Calculated properties

Within CCSD(T)//PBE0-D3(BJ), the gas-phase reaction [InMe2(NEtMe)]2 → 2 InMe2(NEtMe) (remark: not checked against measurements) is found to have a dissociation enthalpy at 298 K of 214.1 kJ/mol.

the gas-phase reaction Ta2I10 → 2 TaI5 was studied in ωB97M-V//PBE0-D3(BJ) (remark: not checked against measurements), where its dissociation enthalpy at 298 K equals 68.0 kJ/mol.

the gas-phase reaction [ZnCl(NH2)]2 → 2 ZnCl(NH2) was studied in ωB97M(2)//PBE0-D3(BJ) (remark: not checked against measurements), where its dissociation enthalpy at 298 K equals 166.3 kJ/mol.

the gas-phase reaction [ZnEtCl]2 → 2 ZnEtCl was studied in ωB97M(2)//PBE0-D3(BJ) (remark: not checked against measurements), where its dissociation enthalpy at 298 K equals 66.7 kJ/mol.

Within r2SCAN-D4//PBE0-D3(BJ), the gas-phase reaction [Hf(SH)4]2 → 2 Hf(SH)4 (remark: not checked against measurements) is found to have a dissociation enthalpy at 298 K of 120.5 kJ/mol.

Within ωB97M-V//PBE0-D3(BJ), the gas-phase reaction [BFCl2]2 → 2 BFCl2 (remark: not checked against measurements; the dimer is a loose pair) is found to have a dissociation enthalpy at 298 K of 7.3 kJ/mol, a Gibbs energy of reaction at 298 K and 1 bar of -34 kJ/mol, a Gibbs energy of reaction at 500 K and 1 bar of -67 kJ/mol and a Gibbs energy of reaction at 700 K and 1 bar of -100 kJ/mol.

the gas-phase reaction [SnCl2]2 → 2 SnCl2 was studied in PBE0-D3(BJ), where its dissociation enthalpy at 298 K equals 109.7 kJ/mol and its reaction entropy at 298 K and 1 bar equals 167 J/(mol K).

the gas-phase reaction [Mg(NHtBu)2]2 → 2 Mg(NHtBu)2 was studied in PBE0-D3(BJ) (remark: not checked against measurements), where its dissociation enthalpy at 298 K equals 263.4 kJ/mol and its reaction entropy at 298 K and 1 bar equals 228 J/(mol K).

the gas-phase reaction [MgF2]2 → 2 MgF2 was studied in PBE0-D3(BJ) (remark: not checked against measurements), where its dissociation enthalpy at 298 K equals 247.3 kJ/mol and its reaction entropy at 298 K and 1 bar equals 140 J/(mol K).

the gas-phase reaction [Ti(OH)4]2 → 2 Ti(OH)4 was studied in CCSD(T)//PBE0-D3(BJ) (remark: not checked against measurements), where its dissociation enthalpy at 298 K equals 104.4 kJ/mol.

Within PBE0-D3(BJ), the gas-phase reaction [PbH2]2 → 2 PbH2 (remark: not checked against measurements) is found to have a dissociation enthalpy at 298 K of 145.3 kJ/mol and a reaction entropy at 298 K and 1 bar of 149 J/(mol K).

the gas-phase reaction Ni2Cl4 → 2 NiCl2 was studied in RPBE//PBE0-D3(BJ) (remark: not checked against measurements; a ground state's spin is unsure), where its dissociation enthalpy at 298 K equals 68.8 kJ/mol.